DFT results

We ran GGA-PBEsol on trigonal Hf2O (P-3m1) and found that its volume is 14.9 Å³/atom.

We ran r²SCAN+rVV10 on monoclinic Ag6Cu3In2 (C2/m) and found that its density of states within about 0.4 eV of the Fermi level is 0.277 states/eV per atom.

When alpha-tungsten hexachloride is calculated with r²SCAN+D3(BJ), the theoretical smallest direct gap is 1.951 eV.

When monoclinic CdMg2Se4Sn (C2/m) is calculated with GGA-PBEsol, the bulk modulus is 64 GPa.

We ran GGA-PBEsol on triclinic AlLi7 (P-1) and found that its volume is 18.0 Å³/atom.

When orthorhombic As3Fe2Ti2Zr2 (Ima2) is calculated with r²SCAN, the density is 7.355 g/cm³, the mean distance to the nearest neighbour is 2.533 Å, the lattice constant a is 7.148 Å, the lattice constant b is 11.32 Å and the lattice constant c is 6.859 Å.

When tetragonal Pt9RuW2 (P4/mmm) is calculated with LDA, the formation energy is -0.07 eV/atom.

We ran HSE on rhombohedral Ag2MgTi4Zn (R-3m) and found that its density of states within about 0.2 eV of the Fermi level is 0.498 states/eV per atom, its spin polarisation near the Fermi level is -19.74 % and its largest spin moment on one atom is 1.120 μB.

We ran HSE on trigonal Cd2Pb3Se6Sn (P-3m1) and found that its theoretical band gap is 0.74 eV.

When γ′-tetracobalt nitride is calculated with MACE-MPA-0 (machine-learned potential), the bulk modulus is 211 GPa.

When tetragonal Cu2LiY2 (P4/mbm) is calculated with PET-OMat-S (machine-learned potential), the lowest optical phonon at the zone centre (negative if imaginary) is 53.57 cm⁻¹.

When C6H2B2Cl2O4 (P-1) (at 4 GPa) is calculated with rVV10 (remark: doubtful), the hole mass (harmonic mean over directions) is 1.265 m_e.

When monoclinic I3InMn (C2/m) is calculated with optB88-vdW, the net magnetic moment is 1.00 μB/atom.

We ran r²SCAN on tetragonal FeGe4Sc2Sn2 (I4/mmm) and found that its formation energy is -0.17 eV/atom.

We ran rVV10 on monoclinic ordered MoTe1.25S0.75 (Cm) and found that its volume is 23.6 Å³/atom.

When La2CoIn8 (P4/mmm) is calculated with HSE, the theoretical band gap is 0.00 eV.

We ran HSE on tetragonal Cs2F2I4Pb (I4/mmm) and found that its formation energy is -1.44 eV/atom.

We ran SevenNet-0 (machine-learned potential) on tetragonal BaLa2O5Pd (P4/mbm) and found that its bulk modulus is 109 GPa.

When rhombohedral Cu3SSeTl2 (R3m) is calculated with MACE-MPA-0 (machine-learned potential), the volume is 22.2 Å³/atom.

We ran PET-MAD-S 1.6 (machine-learned potential) on Cu3Al3SiSe8 (P-4) and found that its bulk modulus is 56 GPa.

When orthorhombic Nb3PdTa2 (Cmmm) is calculated with GGA-PBEsol, the density of states within about 0.2 eV of the Fermi level is 0.894 states/eV per atom, the shear modulus (Hill average) is 66.76 GPa, the Young's modulus (Hill average) is 180.3 GPa, the Poisson's ratio (Hill average) is 0.350, the longitudinal speed of sound in a polycrystal is 4.885 km/s and the transverse speed of sound in a polycrystal is 2.346 km/s.

When rhombohedral AsAu2Se (R-3m) is calculated with r²SCAN, the theoretical band gap is 0.00 eV.

When hexagonal SSeSn (P6_3mc) (under biaxial strain of +3% in the (0001) plane) is calculated with r²SCAN+D3(BJ) (remark: without LO-TO splitting), the highest zone-center phonon frequency is 310 cm-1.

We ran LDA on a 2D slab of Br3Ga2P3Si2 (remark: doubtful) and found that its ionization energy is 6.00 eV.